DFT results

We ran PET-OMAD-S (machine-learned potential) on YZn₃PAs₂ (P6̄m2) (remark: without LO-TO splitting) and found that its top zone-centre optical mode is 385 cm-1.
When Co2Ni3Si10 (Immm) is calculated with MACE-MPA-0 (machine-learned potential) (remark: without LO-TO splitting), the top zone-centre optical mode is 355 cm-1.